{"compound": "Ga3Au", "space_group": "Amm2", "system": "+1.5% biaxial strain parallel to (001)", "method": "r²SCAN", "theoretical energy gap [eV]": 0.00}
{"compound": "Ni3AgZn4", "space_group": "Cmmm", "method": "PBE", "theoretical energy gap [eV]": 0.00}
{"compound": "HfSe2", "space_group": "P6_3mc", "expt.": "HfSe2 (1T): band gap = 1.1 eV (indirect)", "method": "PBE+D3(BJ)", "theoretical energy gap [eV]": 0.38}
{"compound": "VBiAs2Cl2", "space_group": "Pm", "method": "HSEsol", "theoretical energy gap [eV]": 0.00}